{"formula": "In2AsBi", "sg": "#122", "case": "(110) slab, d_slab = 4.6 Å", "xc": "PBEsol+D3", "ionization potential (IP) [eV]": 4.76}
{"formula": "Pd15AuSn4", "sg": "P4/mmm", "xc": "r2SCAN meta-GGA", "unit-cell edge length a [angstrom]": 4.002, "length of lattice vector c [angstrom]": 19.89}
{"formula": "TiPdP", "sg": "Pnma", "case": "(001) surface, 7.3 Å film", "xc": "HSE06 hybrid DFT", "E_vac − E_F [eV]": 3.72}
{"formula": "InLa3O3", "sg": "#12", "case": "neutral indium monovacancy, supercell size: 28 atoms, reference: pure elements", "xc": "r2SCAN+D3(BJ)-ATM", "defect formation enthalpy ΔH_f [eV]": 2.04}
{"formula": "ZrHfAs2S2", "sg": "#5", "case": "germanium at the arsenic position, sublattice concentration 1/10", "xc": "HSE06 hybrid DFT", "electronic density of states near the Fermi level (within about 0.4 eV) [states/eV per atom]": 0.133}
{"formula": "Au7Pd5", "case": "(100)-oriented slab, ~13 Å slab cut parallel to {10-12} of the hexagonal parent structure, with Ni occupying the outermost Au sites", "xc": "DFT (PBEsol)", "electronic density of states near the Fermi level (within about 0.2 eV) [states/eV per atom]": 0.989, "degree of spin polarisation around E_F [%]": -39.68, "maximum site-projected spin moment [Bohr magnetons]": 0.818}
{"formula": "alpha-Ta2C", "case": "lanthanum at the tantalum position, sublattice concentration 1/18", "xc": "DFT (PBEsol)", "electronic density of states near the Fermi level (within about 0.4 eV) [states/eV per atom]": 0.438}
{"formula": "Ti3Zr2Ge4", "sg": "#14", "xc": "PET-OMat-S (machine-learned potential)", "volume [Å^3/atom]": 17.2}
{"formula": "MoHfSi4", "sg": "#123", "case": "(101) slab, d_slab = 12.0 Å", "xc": "PET-MAD-S 1.6 (machine-learned potential)", "surface energy γ [J m-2]": 1.91}
{"formula": "Al2Cu4HfCa", "sg": "#187", "case": "neutral hafnium monovacancy, supercell of 32 atoms", "xc": "GAM", "electronic density of states near the Fermi level (within about 0.4 eV) [states/eV per atom]": 0.451}
{"formula": "InAu2Zr3", "sg": "#123", "case": "tungsten at the zirconium position (next to 4 Au, 4 In and 4 Zr), sublattice concentration 1/12", "xc": "vdW-DF3-opt2", "electronic density of states near the Fermi level (within about 0.4 eV) [states/eV per atom]": 0.884}
{"formula": "delta-Cr", "case": "substitutional scandium atom (12-fold site), sublattice concentration 1/32", "xc": "PET-OMat-S (machine-learned potential)", "ΔE_sub [eV]": 2.38}
{"formula": "PtCo2CuRuAl5", "sg": "Cm", "xc": "r2SCAN meta-GGA", "volume [Å^3/atom]": 13.8}
{"formula": "Mn4AlSnC2", "sg": "P-6m2", "case": "(11-20) surface, 5.9 Å film", "xc": "SevenNet-0 (machine-learned potential)", "remark": "not the ground state", "surface energy γ [J m-2]": 1.60}
{"formula": "Sc2S3", "sg": "Fddd", "case": "Ru substituting for Sc (site 2 of 2), 1 in 16", "xc": "PBEsol+DMFT", "largest long-lived d-shell local moment in the paramagnetic state [Bohr magnetons]": 0.830, "maximum instantaneous local moment of a d shell [Bohr magnetons]": 1.508}
{"formula": "HfLa4As5", "sg": "#79", "case": "tin at the arsenic position (next to 2 Hf and 4 La), sublattice concentration 1/15", "xc": "HSE06 hybrid DFT", "electronic density of states near the Fermi level (within about 0.4 eV) [states/eV per atom]": 0.166}
{"formula": "Mo3Ge2Si4", "sg": "I4/mmm", "xc": "DFT (PBEsol)", "volume [Å^3/atom]": 13.8}
{"formula": "Y6BSe3S2", "sg": "#12", "case": "(010) slab, d_slab = 5.9 Å", "xc": "DFT (PBEsol)", "E_vac − E_F [eV]": 2.82}
{"formula": "SnSc3O", "sg": "#127", "case": "(100) slab, d_slab = 12.3 Å", "xc": "DFT (PBEsol)", "E_vac − E_F [eV]": 2.77}
{"formula": "In6PAs3Sb2", "sg": "#115", "case": "neutral phosphorus interstitial, supercell size: 24 atoms, reference: pure elements", "xc": "HSE06 hybrid DFT", "remark": "doubtful: it includes the strain energy of another functional's geometry", "defect formation enthalpy ΔH_f [eV]": 2.36}
{"formula": "Co4Mn3Ti", "sg": "#229", "xc": "DFT (PBEsol)", "volume [Å^3/atom]": 11.5}
{"formula": "BiAuPtBaSb", "sg": "#11", "xc": "DFT (PBEsol)", "remark": "without LO-TO splitting", "highest-frequency Γ mode without LO–TO splitting [cm⁻¹]": 176}
{"formula": "Al11MnLa", "sg": "#2", "case": "mercury at the aluminum position (next to 10 Al), sublattice concentration 1/22", "xc": "DFT (PBEsol)", "ΔE_sub [eV]": 0.32}
{"formula": "InTa3", "case": "(110)-oriented slab, ~7 Å thick, outermost In replaced by Pb", "xc": "HSE06 hybrid DFT", "computed band gap [eV]": 0.00}
{"formula": "PdRb2Cl4F2", "sg": "#12", "case": "nickel at the palladium position, sublattice concentration 1/4", "xc": "PBEsol+DMFT", "largest long-lived d-shell local moment in the paramagnetic state [Bohr magnetons]": 0.056, "maximum instantaneous local moment of a d shell [Bohr magnetons]": 1.147}
{"formula": "ZrHf4C5", "sg": "#139", "case": "(110) slab, d_slab = 4.6 Å", "xc": "PET-OMat-S (machine-learned potential)", "surface energy γ [J m-2]": 1.75}
{"formula": "SrAgGe3", "sg": "I4mm", "xc": "r2SCAN meta-GGA", "unit-cell edge length a [angstrom]": 4.566, "length of lattice vector c [angstrom]": 10.52, "volumetric mass density [g/cm³]": 6.260, "average nearest-neighbour interatomic distance [angstrom]": 2.771, "shortest nearest-neighbor distance [angstrom]": 2.572}
{"formula": "V4ZrHf", "sg": "#216", "case": "tungsten at the hafnium position, sublattice concentration 1/4", "xc": "vdW-DF3-opt2", "electronic density of states near the Fermi level (within about 0.4 eV) [states/eV per atom]": 1.652}
{"formula": "RuPt3", "sg": "P4/mmm", "case": "(110) surface, 9.7 Å film", "xc": "r2SCAN meta-GGA", "computed band gap [eV]": 0.00}
{"formula": "Ga3Zr5", "case": "(101)-oriented slab, ~7 Å thick, outermost Ga replaced by In", "xc": "r2SCAN meta-GGA", "E_vac − E_F [eV]": 3.85}
{"formula": "Ti2Ba3O6", "sg": "#139", "case": "tin at the titanium position, sublattice concentration 1/6", "xc": "HSE06 hybrid DFT", "ΔE_sub [eV]": 3.27}
{"formula": "CuRhScSi2", "sg": "#119", "case": "(100) slab, d_slab = 5.7 Å", "xc": "HSE06 hybrid DFT", "remark": "doubtful: it includes the strain energy of another functional's geometry", "surface energy γ [J m-2]": 1.90}